We ran rev-vdW-DF2 on interstitially dissolved N in the subsurface region of NiSi(010) terminated by Ni and Si (axes b < a < c, the most weakly bound atom of an adsorbed layer of 5.2 N atoms/nm² (3 per cell), with the others left on the surface, most stable site up to 2.15 Å deep) and found that its vertical offset of N above the highest atoms of the clean substrate is -0.27 angstrom, its nearest-neighbor N–Si distance is 1.74 angstrom, its nearest-neighbor N–Ni distance is 1.88 angstrom, its distance d_N–N to the nearest neighbouring N of the overlayer is 2.58 angstrom and its QTAIM charge of N is -1.78 e. We ran rev-vdW-DF2 on Al/Rh-terminated RhAl(110) with N at the transition state for inward diffusion (1.3 N atoms/nm², between its most stable site up to 2.15 Å deep and that 2.15 to 4.3 Å deep) and found that its vertical offset of N above the highest atoms of the clean substrate is -2.75 angstrom, its nearest-neighbor N–Al distance is 1.85 angstrom, its nearest-neighbor N–Rh distance is 1.99 angstrom and its QTAIM charge of N is -1.65 e.